Calculated properties

compound  symmetry  functional  shear modulus G [GPa]  tensile modulus [GPa]
CaCu4In  F-43m  DFT (r2SCAN)  43  112
Pd2Te  Cmc21  DFT (r2SCAN)  22  61